* tetragonal PtAl₅ in I4/mcm, #140, point defect Ir_{Pt}, 1-in-4 replacement: LDA (remark: doubtful) density of states within about 0.4 eV of the Fermi level 0.276 states/eV per atom
* orthorhombic TaNbAu₂ in Cmm2, #35: r²SCAN lattice constant a 3.846 Å, lattice constant b 4.249 Å, lattice constant c 8.650 Å, density 15.69 g/cm³, mean distance to the nearest neighbour 2.838 Å, shortest distance between two atoms 2.829 Å
* tetragonal Ti₄CuGa₅ in P4/m, #83: PET-OMAD-S (machine-learned potential) elastic constant C44 81.04 GPa, Poisson's ratio (Hill average) 0.285, longitudinal speed of sound in a polycrystal 5.295 km/s, transverse speed of sound in a polycrystal 2.905 km/s, elastic Debye temperature 392.7 K
* tetragonal Mg₂Pd in I4/mcm, #140: r2SCAN+SOC calculated band gap 0.00 eV
* Mg3TiNi4 in P4/mmm, (110) surface, 4.2 Å film: r²SCAN density of states within about 0.2 eV of the Fermi level 0.773 states/eV per atom
* Cu2O3 in Cmmm, neutral Cu vacancy (site 2 of 3), 30-atom cell, Cu-rich: GGA-PBEsol (remark: doubtful) defect formation energy 3.71 eV
* monoclinic K₂CaHfSe₄ in P2/m, #10, point defect Sr_{K} (site 2 of 2), 1-in-8 replacement: r²SCAN substitution energy -1.20 eV
* Ruddlesden-Popper Sr₂TiO₄ in I4/mmm, #139, point defect Zr_{Ti}, 1-in-5 replacement: GGA-PBEsol lattice constant a 3.921 Å, lattice constant c 12.56 Å, mean distance from the doped site to its 6 nearest neighbours 2.056 Å, change in volume per atom 2.634 %
* monoclinic In₂Te in C2/m, #12, (001) face, thickness t = 12.6 Å: GGA-PBEsol surface energy 0.16 J/m2
* monoclinic Nb₅Mo₇Pt₂Al₂ in Pm, #6, neutral point defect Mo_{Al} (next to 7 Mo and 5 Nb), supercell size: 32 atoms, reference: pure elements: r²SCAN defect formation energy 1.00 eV
* Sc2O in I41/amd, (110) surface, 10.8 Å film: vdW-DF-cx density of states within about 0.2 eV of the Fermi level 0.947 states/eV per atom
* tetragonal Ag₇Al in P4/mmm, #123, point defect Ge_{Al}, 1-in-4 replacement: HSE06 (remark: doubtful) substitution energy 0.67 eV
* orthorhombic Ti₂MoWGe₄Si₄ in C222, #21: r²SCAN volume 14.6 Å³/atom
* monoclinic Ta₂Pt₄Ni₃ in C2/m, #12, (001) face, thickness t = 22.6 Å: GGA-PBEsol work function 4.91 eV
* Bi₂Sb₄SeTe₈, neutral point defect Se_{Sb} (site 3 of 4) in a sheet, 30-atom simulation cell: r2SCAN+D3(BJ)-ATM (remark: doubtful) net spin moment of the cell 0.333 μB, largest spin moment on one atom 0.072 μB
* tetragonal LaPd₄In₂ in I4/mmm, #139: MACE-MPA-0 (machine-learned potential) energy of formation -0.69 eV/atom